First-principles data

With r2SCAN+rVV10, we obtain for RbMgPuBr6 (P-31c, #163) a me* of 40.00 m_e.
With r2SCAN+U, we obtain for MnSnTeO6 (P321, #150) a me* of 0.32 m_e.
Calculations on Sn2Sb2Te5 (P-3m1, #164) with r2SCAN+rVV10 yield a me* of 0.17 m_e.
With r2SCAN+rVV10, we obtain for C11H9NO2 (P-1) a me* of 4.50 m_e.
With r2SCAN+rVV10, we obtain for C8H6Br2O4 (P21/c) a me* of 4.60 m_e.
With r2SCAN+rVV10, we obtain for CdPaCl6 (R-3, #148) a me* of 3.70 m_e.
With r2SCAN+rVV10, we obtain for C7H14ClN10NdO6 (P-1) a me* of 15.00 m_e.
Calculations on SrAgP (P63/mmc, #194) with DFT-r2SCAN yield a me* of 0.53 m_e.